DFT results

[r2SCAN+rVV10] hexagonal Nb3Se4(10-10) deposited on orthorhombic Pd7Se4(100): work of separation (WoS) = 1.73 J/m2, shortest nearest-neighbor distance across the interface = 2.49 Å, V_CPD = -1.01 eV
[r2SCAN+rVV10] grossite calcium dialuminate (110) deposited on tetragonal bismuth oxyfluoride (001): work of separation (WoS) = 1.29 J/m2, shortest nearest-neighbor distance across the interface = 1.75 Å, interfacial dipole energy = 0.190 eV
[r2SCAN+rVV10] Fm-3m TbN(100) on R-3c Al2O3(01-12): work of separation (WoS) = 3.04 J/m2, shortest nearest-neighbor distance across the interface = 2.05 Å, interfacial dipole energy = -1.46 eV
[r2SCAN+rVV10] hexagonal Sc5Ge3(0001) deposited on fcc copper(111): work of separation (WoS) = 2.50 J/m2, shortest nearest-neighbor distance across the interface = 2.42 Å, V_CPD = -0.751 eV
[r2SCAN+rVV10] orthorhombic MgTe2O5(110) deposited on titanium dioxide (110) (P42/mnm): work of separation (WoS) = 0.692 J/m2, shortest nearest-neighbor distance across the interface = 1.95 Å, interfacial dipole energy = -0.501 eV
[r2SCAN+rVV10] Fm-3m RbF(100) on Amm2 BaTiO3(100): work of separation (WoS) = 1.75 J/m2, shortest nearest-neighbor distance across the interface = 2.06 Å, interfacial dipole energy = -2.69 eV
[r2SCAN+rVV10] fcc platinum(111) deposited on rhombohedral RbNdO2(0001) (remark: this method failed a lab check: work of separation): work of separation (WoS) = 0.657 J/m2
[r2SCAN+rVV10] cubic lanthanum monoselenide (100) deposited on cubic TiPtSn(100) (remark: this method failed a lab check: work of separation): work of separation (WoS) = 1.77 J/m2
[r2SCAN+rVV10] I-42d AgInSe2(101) on P63mc AlN(11-20): work of separation (WoS) = 0.745 J/m2, shortest nearest-neighbor distance across the interface = 2.18 Å, interfacial dipole energy = 0.228 eV
[r2SCAN+rVV10] monoclinic lanthanum disilicate (011) deposited on titanium dioxide (112) (I41/amd), coincidence cell 2: work of separation (WoS) = 0.775 J/m2, shortest nearest-neighbor distance across the interface = 1.94 Å, interfacial dipole energy = -2.88 eV
[r2SCAN+rVV10] Im-3m Mo(111) on R-3 MnTiO3(0001) (remark: this method failed a lab check: work of separation): work of separation (WoS) = 2.06 J/m2
[r2SCAN+rVV10] α-Ge3N4(10-10) deposited on cubic strontium titanate (100): work of separation (WoS) = 1.88 J/m2, shortest nearest-neighbor distance across the interface = 1.77 Å, interfacial dipole energy = 0.683 eV
[r2SCAN+rVV10] tetragonal Cu2ZnSiTe4(001) deposited on tetragonal neodymium oxybromide (001): work of separation (WoS) = 0.391 J/m2, shortest nearest-neighbor distance across the interface = 2.72 Å, interfacial dipole energy = 0.316 eV
[r2SCAN+rVV10] orthorhombic platinum digermanide (101) deposited on fcc copper(100), coincidence cell 4: work of separation (WoS) = 2.50 J/m2, shortest nearest-neighbor distance across the interface = 2.32 Å, V_CPD = 0.0168 eV
[r2SCAN+rVV10] fcc cobalt(100) deposited on fcc nickel(100), coincidence cell 2: work of separation (WoS) = 5.70 J/m2, shortest nearest-neighbor distance across the interface = 2.45 Å, V_CPD = -0.572 eV
[r2SCAN+rVV10] cubic argon(111) deposited on cubic lead selenide (100): work of separation (WoS) = 0.163 J/m2, shortest nearest-neighbor distance across the interface = 3.94 Å, interfacial dipole energy = -0.141 eV
[r2SCAN+rVV10] orthorhombic palladium monogermanide (101) deposited on fcc copper(111), coincidence cell 4: work of separation (WoS) = 2.83 J/m2, shortest nearest-neighbor distance across the interface = 2.28 Å, V_CPD = -0.0691 eV
[r2SCAN+rVV10] cubic gallium antimonide (111)B deposited on rhombohedral alumina(0001), coincidence cell 2: work of separation (WoS) = 1.19 J/m2, shortest nearest-neighbor distance across the interface = 1.92 Å, interfacial dipole energy = 1.02 eV
[r2SCAN+rVV10] cubic LaCd(110) deposited on cubic barium zirconate (100), coincidence cell 2 (remark: this method failed a lab check: work of separation): work of separation (WoS) = 1.75 J/m2
[r2SCAN+rVV10] orthorhombic chromium monoboride (010) deposited on β-Mo2N(001), coincidence cell 4: work of separation (WoS) = 4.33 J/m2, shortest nearest-neighbor distance across the interface = 2.13 Å, V_CPD = 0.618 eV
[r2SCAN+rVV10] orthorhombic chromium monoboride (111) deposited on fluorite calcium fluoride (110) (remark: this method failed a lab check: work of separation): work of separation (WoS) = 0.622 J/m2
[r2SCAN+rVV10] scandium trialuminide (111) coating on Al-ended 211 MAX-structured vanadium aluminum carbide (0001): interfacial cleavage energy = 2.47 J/m2, adhesion work (no more than twice the surface energy of the metal) = 2.47 J/m2, Young contact angle θ_Y = 49.8 °, film–substrate separation = 2.41 Å
[r2SCAN+rVV10] rhombohedral molybdenum disulfide (0001) deposited on cubic silicon(110), coincidence cell 4: work of separation (WoS) = 0.291 J/m2, shortest nearest-neighbor distance across the interface = 2.48 Å, interfacial dipole energy = 0.106 eV
[r2SCAN+rVV10] α2-Ti3Al(0001) deposited on trigonal Ho2O2Se(0001), coincidence cell 2 (remark: this method failed a lab check: work of separation): work of separation (WoS) = 2.07 J/m2